| crystal | system | method | remark | average Ir–Ta bond length between deposited atoms and the substrate [Å] |
|---|---|---|---|---|
| Ta-capped fcc Ir(100) (thin cap, melt-quenched) | layer atom density 26 per nm², sample mean (N = 2), simulation cell area 118 Å² | r2SCAN | a learned potential made the layer; the samples are probably one ordered structure | 2.85 |